Simulation summary

Formula, Space group, Method, ΔE_f [eV/atom]
cubic Sc4ZnCdO8, "F-43m, #216", r2SCAN meta-GGA, -3.1